Calculated properties

Q: What does PBEsol ΔSCF on r2SCAN+rVV10 geometries give for a Si atom (in a molecule with no bond to the surface; bonded to 3 O and C) of intact adsorbed (3-aminopropyl)triethoxysilane on hydroxylated α-Al2O3(0001) surface with 15.3 bridging OH groups per nm² (areal coverage of 0.73 per square nanometer) (remark: its lab check passed, but had no case like this)?
A: The core-level Si 2p3/2 binding energy (from the vacuum level of the adsorbate-free surface, calibrated to one measured line) is 106.54 eV.

Q: What does PBEsol on r2SCAN geometries give for Cd diffusing by the vacancy mechanism in HfN (Fm-3m, #225) (substituting for N, as a complex with a vacant N site) (remark: not checked against measurements; activation energies built on it missed their lab check)?
A: The migration barrier (in all three dimensions) is 3.25 eV and the top of the highest hop in which the guest moves (above the lowest guest-vacancy pair) is 2.88 eV.

Q: What does RPBE//r2SCAN+rVV10 give for the reaction O-H* + O-SiH2(NEt2)* → (O)2SiH2* + HNEt2 (later ligand exchange; following O-H* + SiH2(NEt2)2 → O-SiH2(NEt2)* + HNEt2; the grafted Si is bonded to one O of the surface) on amorphous InGaZnO4 with 6.9 OH per nm² (1.16 nm² cell) (remark: r2SCAN+rVV10 missed its lab check on barriers; may be largely strain; one patch of a glass that a learned potential made; the path ends above the lowest product, and the step's own rise may be far lower)?
A: The overall barrier (largest rise from any state to a later one, desorption included) is 1.09 eV.

Task: estimate the ωB97X-D3(BJ) result for the pre-reactive complex for gas-phase ligand exchange between CoCl2 and SiH2Cl2 to form CoHCl and SiHCl3 (quartet electronic state).
Answer: Si-Cl distance (bond that the reaction forms) 3.21 Å and Si-Cl Mayer bond order (bond that the reaction forms) 0.10

Task: estimate the r²SCAN result for an O atom (bonded to 3 In; 3.72 Å from the defect) at two interstitial H from a split H2 (charge 0; as one H on metal and a hydroxyl; the metals nearest to either H are Zn at 1.6 Å, Zn at 2.4 Å, In at 2.5 Å, Zn at 2.6 Å and In at 2.7 Å) in amorphous In-Zn oxide (In:Zn = 2:1) (remark: not checked against measurements; a learned potential made the glass; with the core hole its sign may differ).
Answer: initial-state O 1s binding-energy shift (relative to its element's mean in the defect-free film) 0.21 eV and initial-state O 1s binding-energy shift (relative to the same atom without the defect) 0.12 eV

Q: What does PBEsol ΔSCF on r2SCAN+rVV10 geometries give for a C atom (in C12H9Co2O6; bonded to O and Co, and to Ru of the surface) of reacted dicobalt hexacarbonyl tert-butylacetylene (split into C12H9Co2O6 (on O and Ru) and H (on Ru)) on Ru(0001) with a quarter monolayer of atomic oxygen adsorbed at hcp hollows in a (2×2) arrangement (areal coverage of 0.57 per square nanometer) (remark: not checked against measurements; other products may be lower)?
A: The core-level C 1s binding-energy shift (relative to C bonded to O and Co in gaseous CCTBA, a mean over 6 such atoms, after adding the adsorbate-free surface's work function) is -2.26 eV.

Task: estimate the r2SCAN on HSE06 geometries result for a vanadium atom occupying a Si lattice site adjacent to a F atom occupying a C lattice site in 4H-SiC (4H polytype, charge +2, spin 1, on the hexagonal site of C and the quasi-cubic site of Si, about C1 symmetry, nucleus: C with 3 Si at 1.86 to 1.87 Å and 1 V at 2.03 Å, 2.03 Å from the atom with the most spin) (remark: in a test radical the isotropic part was over 25% off the all-electron value).
Answer: isotropic ¹³C hyperfine coupling a -13.0 MHz and axial ¹³C hyperfine coupling b (A∥ = a + 2b) -0.46 MHz

Task: estimate the HSE result for interstitial C near the interface of SiO2 on 4H-SiC(1-100) (1.1 Å into the amorphous SiO2 from interface 1, bonded to 1 C + 1 O at charge +2, bonded to 1 O at charge -2) (remark: one site in one model; its rebonding leaves an atom further out short of a bond; this method missed its lab check).
Answer: isotropic C-13 hyperfine coupling of the atom with the most spin (charge state +1) 107.7 MHz

Task: estimate the r²SCAN result for the 18 Ga atoms in amorphous In-Ga-Zn-O (In:Ga:Zn = 2:1:1) (pristine, quenched model 8) (remark: not checked against measurements; a learned potential made the glass).
Answer: standard deviation over atoms of the initial-state Ga 1s shift 0.28 eV, lowest initial-state Ga 1s binding-energy shift (relative to their mean) -0.48 eV and highest initial-state Ga 1s binding-energy shift (relative to their mean) 0.43 eV

Q: What does DD-r2SCAN give for Pt on Zr's site in monoclinic ZrO2 (P21/c) (net spin 1 μB at charge -3 and 0 μB at charge -4, in a metastable form at charge -4) (remark: one charge is never the lowest (negative U); it has rearranged away from the named sites; a lower electronic state was found; the host also self-traps holes; such values missed their lab check)?
A: The vertical emission energy if radiative (hole capture at charge -4) is 3.50 eV.

Q: What does r2SCAN+rVV10//rev-vdW-DF2 give for an adlayer of tmeda on Al-terminated NiAl(100) (1.49 nm² cell, tmeda: tetramethylethylenediamine) (remark: not checked against measurements; at best metastable in rev-vdW-DF2; a forced packing, past saturation)?
A: The mean adsorption energy per adsorbate (negative if bound) (3.3 per nm²) is -0.87 eV.

Task: estimate the r2SCAN with HSE06 band edges result for a Nb atom occupying a Mg lattice site (NbMg) in normal spinel MgAl2O4 (remark: less sure for a partly filled d or f shell; a charge may not be stable; the carriers may be the host's own; the host's gap may be too narrow).
Answer: transition level above valence band (0/-2) 7.17 eV and transition level below conduction band (0/-2) 0.02 eV

Q: What does r²SCAN give for an In atom (bonded to 6 O; 3.82 Å from the defect) at interstitial H (charge -1; as a hydroxyl; nearest metals In at 2.6 Å, In at 2.6 Å, Ga at 2.8 Å, Ga at 2.9 Å and In at 2.9 Å) in a-InGaO (In:Ga = 2:1) (remark: such values missed their lab check, which had only other elements; a learned potential made the glass; it may ionize in a larger cell; metals trap two of the electrons, and in HSE06 such forms are almost never as stable as charge +1; includes a lasting rearrangement of the glass)?
A: The quadrupole coupling C_Q of ¹¹⁵In is 278 MHz and the field-gradient asymmetry η is 0.64.

Task: estimate the HSE06 on r2SCAN geometries result for an O atom (bonded to 2 Ga and 1 Zn; 3.38 Å from the defect) at an O vacancy (charge +2; the missing O was bonded to 2 Ga and 1 Zn; nearest metals Ga at 1.6 Å, Ga at 2.4 Å, Zn at 2.8 Å, Ga at 3.4 Å and Ga at 3.6 Å) in a-GaZnO (Ga:Zn = 5:1) (remark: such values missed their lab check; a learned potential made the glass).
Answer: quadrupole coupling C_Q of ¹⁷O 4.71 MHz

Task: estimate the ωB97X-D3(BJ) result for the exchange reaction TiBr4(g) + TiCl4(g) → TiBr3Cl(g) + TiBrCl3(g).
Answer: transition-state entropy at 298 K and 1 bar (relative to the separated reactants, singlet path, step 1 of 2) -159.9 J/(mol K) and zero-point contribution to the transition-state enthalpy (relative to the separated reactants, singlet path, step 1 of 2) 1.4 kJ/mol

Task: estimate the GGA-PBEsol result for Rh(111)-supported Zn2 cluster (most stable three-dimensional or standing geometry).
Answer: shortest Zn-Zn distance within the cluster 2.46 Å, shortest distance to a surface Rh atom 2.50 Å, net Bader charge on the cluster 0.45 e, net Hirshfeld spin moment on the cluster 0.0 μB and adhesion energy against the free cluster frozen in this shape (positive if bound) 2.66 eV

Task: estimate the r2SCAN on HSE06 geometries result for an Y atom occupying a Ti lattice site adjacent to a N atom occupying an O lattice site (YTi–NO) in anatase TiO2 (I41/amd, #141) (charge +1, spin 1/2, about Cs symmetry, nucleus: Ti with 5 O at 1.79 to 2.03 Å and 1 N at 2.13 Å, 2.13 Å from the atom with the most spin) (remark: in a test radical the isotropic part was over 25% off the all-electron value).
Answer: isotropic ⁴⁷Ti hyperfine coupling a 3.21 MHz and axial ⁴⁷Ti hyperfine coupling b (A∥ = a + 2b) 0.23 MHz

Task: estimate the binary-encounter-Bethe (BEB) theory on Hartree-Fock orbitals with an ωB97M-V threshold result for gaseous AlMe(Me-amd) (name: (N,N'-dimethylacetamidinato)(methyl)aluminium) (remark: this method missed its lab check).
Answer: peak total electron-impact ionization cross section 20.2 Å²

Task: estimate the RPBE//rev-vdW-DF2 result for the reaction Cu(hfac)(cod)* + H* → Cu(cod)* + Hhfac* on Al/Cu-terminated θ-CuAl2(101) (Hhfac: hexafluoroacetylacetone (enol), cod: 1,5-cyclooctadiene, hfac: hexafluoroacetylacetonate) (remark: the saddle is only one stage's, and another may be higher; a lower path, on which other bonds change too, may exist; a much lower path may exist; DFT didn't follow the whole path).
Answer: activation barrier from the separately adsorbed reactants 2.70 eV

Q: What does r²SCAN give for a Zn atom (bonded to 4 O; 3.33 Å from the defect) at an O vacancy (charge 0; the missing O was bonded to 2 In and 2 Zn; nearest metals In at 1.5 Å, Zn at 2.0 Å, In at 2.5 Å, Zn at 2.5 Å and Zn at 3.3 Å) in a-InZnO (In:Zn = 1:5) (remark: not checked against measurements; a learned potential made the glass; includes a lasting rearrangement of the glass; with the core hole its sign may differ)?
A: The initial-state Zn 1s binding-energy shift (relative to its element's mean in the defect-free film) is 0.05 eV and the initial-state Zn 1s binding-energy shift (relative to the same atom without the defect) is 0.54 eV.

Q: What does rev-vdW-DF2 give for SiF2CH3* → CH3* + SiF2* on the Ni/Si-terminated NiSi(010) surface (b < a < c) (remark: this method missed its lab check)?
A: The activation barrier from the adsorbed reactant is 0.87 eV.

Q: What does RPBE + defect scattering theory give for an added Sc atom in ScAl (Pm-3m) (having taken the site of one Al, which it pushed off) (remark: not checked against measurements; may not be converged with the cell's size; less reliable, as a host atom has left its site; may depend on the cell's size; it's magnetic in only some functionals)?
A: The residual resistivity in the dilute limit is 44.7 μΩ cm per at.%.

Q: What does a mean-field microkinetic model on r2SCAN+rVV10//rev-vdW-DF2 (worse than guessing on published processes) give for MoOCl4/SiCl4/H2 thermal ALD of MoSi2 on Si-terminated hexagonal MoSi2(10-11) (doses: 10 Pa for 2 s then 100 Pa for 10 s then 100 Pa for 10 s, with 5 s purges) (remark: this model missed its lab check; some by-products' volatility is assumed; saturation is unsure, as dense layers rebuild the surface; no growth of MoSi2; that may be false, as this functional puts deposition too far uphill; not yet steady)?
A: The net Mo growth per cycle (300 °C) is -0.023 atoms/nm² and the net Si growth per cycle (300 °C) is -0.048 atoms/nm².

Task: estimate the ωB97X-D3(BJ) result for the exchange reaction Sn(C2H5)(CH3)3(g) + Zn(C2H5)2(g) → Sn(C2H5)2(CH3)2(g) + Zn(C2H5)(CH3)(g).
Answer: activation entropy at 298 K and 1 bar (from separated reactants, singlet path) -212.0 J/(mol K) and zero-point contribution to the activation enthalpy (from separated reactants, singlet path) 3.3 kJ/mol